Calculated properties

amorphous HfO2 with 6.7 OH per nm², surface Hf atom (bonded to 6 O, and to Cl of the adsorbate; 1.3 Å below the adsorbate-free surface's top heavy atom) beside reacted SiMe2Cl2 (split into C2H6ClSi (on O) and Cl (on Hf)), coverage 0.84 per nm² by PBEsol ΔSCF on r2SCAN+rVV10 geometries (remark: its lab check passed, but had no case like this; one small patch, and a learned potential made the glass; other products may be lower; less sure for a transition metal in a compound) → XPS chemical shift of Hf 4f7/2 from the substrate component 0.80 eV